| crystal | system | theory | remark | result |
|---|---|---|---|---|
| Cl on O's site in amorphous InGaZnO4 | at an O site originally bonded to Ga at 1.89 Å, Ga at 1.89 Å, In at 2.20 Å | DFT (r2SCAN) | a learned potential made the glass; not checked against measurements; one site in one model | transition level below conduction band (+1/-1) -0.92 eV |
| O interstitial in amorphous In-Ga-Zn-O (In:Ga:Zn = 3:2:1) | at a site where it rests at charge 0 as a peroxide ion, with O bonded to In at 2.15 Å, Zn at 2.17 Å, In at 2.55 Å, and O bonded to Ga at 1.88 Å, Zn at 2.19 Å | HISS | a learned potential made the glass; not checked against measurements, and a related check on crystals missed; one site in one model | transition level below conduction band (0/-2) 1.23 eV; transition level above valence band (0/-2) 2.08 eV |
| interstitial O in amorphous In-Ga oxide (In:Ga = 1:2) | at a site where it rests at charge 0 as a peroxide ion, with O bonded to Ga at 2.01 Å, Ga at 2.10 Å, In at 2.45 Å, and O bonded to Ga at 1.94 Å, In at 2.33 Å | HISS | a learned potential made the glass; not checked against measurements, and a related check on crystals missed; one site in one model | transition level below conduction band (0/-2) 1.59 eV; transition level above valence band (0/-2) 2.36 eV |
| nitrogen substituting for oxygen in amorphous indium zinc oxide with In:Zn = 2:1 | at an O site originally bonded to In at 2.09 Å, In at 2.22 Å, In at 2.25 Å, Zn at 2.47 Å | HISS | a learned potential made the glass; not checked against measurements, and a related check on crystals missed; a single hole may be bound too weakly; one site in one model; includes a lasting rearrangement of the glass | transition level below conduction band (0/-1) 1.22 eV; transition level above valence band (0/-1) 1.53 eV |
| oxygen vacancy point defect in non-crystalline Ga2O3 | 180-atom sample no. 3 | HISS | a learned potential made the glass; not checked against measurements | transition level below conduction band (+2/0, between each charge's most stable site) 0.54 eV |
| one N atom replacing one O atom in amorphous In-Ga-Zn oxide (In:Ga:Zn atomic ratio 4:1:1) | at an O site originally bonded to Ga at 1.98 Å, Zn at 2.05 Å, In at 2.11 Å, In at 2.21 Å | DD-PBE0 | a learned potential made the glass; not checked against measurements, and a related check on crystals missed; a single hole may be bound too weakly; one site in one model; may include the glass's own relaxation | transition level below conduction band (0/-1) 1.33 eV; transition level above valence band (0/-1) 1.71 eV |
| Cl on O's site in amorphous Ga-Zn oxide (Ga:Zn = 5:1) | at an O site originally bonded to Ga at 1.90 Å, Ga at 1.92 Å, Zn at 2.01 Å, Zn at 2.12 Å | HISS | a learned potential made the glass; not checked against measurements; one site in one model | transition level below conduction band (+1/-1) 0.26 eV |
| an O vacancy in amorphous In-Ga oxide (In:Ga = 1:1) | mean over sites | HSE06 (relaxed in HSE06) | a learned potential made the glass; not checked against measurements; the RPA puts such levels lower in energy; some of its traps are shallow in r2SCAN, and may ionise in a larger cell | transition level below conduction band (+2/0) -0.22 eV; transition level below conduction band (+2/0, after any downhill hop at each charge) -0.29 eV; transition level below conduction band (+2/0, with both charges kept at one site) 0.06 eV |
| interstitial O in amorphous In-Ga-Zn oxide (In:Ga:Zn = 2:1:1) | at a site where it rests at charge 0 as a peroxide ion, with O bonded to Zn at 2.06 Å, In at 2.18 Å, In at 2.40 Å, and O bonded to In at 2.16 Å, In at 2.19 Å, Zn at 2.28 Å | HISS | a learned potential made the glass; not checked against measurements, and a related check on crystals missed; one site in one model | transition level below conduction band (0/-2) 1.21 eV; transition level above valence band (0/-2) 1.84 eV |
| one N atom replacing one O atom in amorphous In-Ga-Zn oxide (In:Ga:Zn atomic ratio 1:4:1) | at an O site originally bonded to Ga at 1.85 Å, Ga at 1.90 Å, Ga at 2.13 Å, Zn at 2.20 Å | HSE06 (relaxed in HSE06) | a learned potential made the glass; not checked against measurements, and a related check on crystals missed; one site in one model | transition level below conduction band (0/-1) 1.15 eV; transition level above valence band (0/-1) 1.75 eV |
| H interstitial in amorphous In-Ga-Zn-O (In:Ga:Zn = 4:2:3) | 168-atom sample no. 4 | HSE06 (relaxed in HSE06) | a learned potential made the glass; not checked against measurements; the RPA puts such levels lower in energy | transition level below conduction band (+1/-1, between each charge's most stable site, counting only the hydride at -1) -1.03 eV; transition level below conduction band (+1/-1, between each charge's most stable site) -0.75 eV |
| single Y atom adsorbed on a suspended h-BN monolayer | - | rev-vdW-DF2 | the electrons may not be bound; the conduction band edge is a weakly bound state; such values missed their lab check | transition level below conduction band (0/-1) 0.05 eV |